DFT results

## α-cristobalite SiO₂ (101) with a trimethylsiloxy grafting density of 2.4 nm⁻² and a surface OH density of 2.4 nm⁻², Cl atom (bonded to Mo; accepting an H bond from O; one of 2 alike) of intact adsorbed MoCl5, coverage 0.61 per nm²
r2SCAN ΔSCF on r2SCAN+rVV10 geometries results
remark: not checked against measurements; one of several forms of this termination
Cl 2p3/2 XPS chemical shift referenced to the Cl atom bonded to H in the free HCl molecule: -3.67 eV
initial-state term of ΔEB(Cl 2p3/2) relative to Cl attached to H in HCl gas: -0.76 eV
core-hole screening part of the Cl 2p3/2 CLS relative to Cl bonded to H in an isolated HCl molecule: -2.91 eV

## the reaction HI* → H* + I* on Ru(0001) precovered with 2.5 acac per nm², 1.59 nm² cell, acac: acetylacetonate
RPBE//rev-vdW-DF2 results
remark: an adsorbed state may be short-lived; only a state on top of the layer, and a chemisorbed one may have been missed; the layer rearranges into a higher form than its reference, and a lower one may exist; a lower path, on which other bonds change too, may exist; the saddle is mainly another motion than the bond's breaking
forward barrier Ea,fwd, referenced to the adsorbed reactant: 0.81 eV

## polar orthorhombic (Pca21) HfO2 with La on 12.5% of the cation sites and compensating vacancies on 3.12% of the O sites, (001) film at +2% biaxial strain, one quasi-random Hf28La4O62 cell, single domain, axis 1 the long one and 3 along the polarization as counted from fluorite
r2SCAN+rVV10 results
remark: not checked against measurements; the polar phase is strongly distorted
stiffness matrix element C44: 73 GPa
stiffness matrix element C55: 46 GPa
stiffness matrix element C66: 69 GPa

## amorphous In-Zn-O with In:Zn = 1:1, Zn atom (bonded to 4 O; 3.70 Å from the defect) at interstitial H (charge -1; as a hydroxyl; nearest metals Zn at 2.6 Å, Zn at 2.6 Å, In at 2.7 Å, In at 2.7 Å and Zn at 3.0 Å)
LAK on r2SCAN geometries results
remark: such values missed their lab check; a learned potential made the glass; it may ionize in a larger cell; metals trap two of the electrons, and in HSE06 such forms are almost never as stable as charge +1; includes a lasting rearrangement of the glass
C_Q(⁶⁷Zn): 27.6 MHz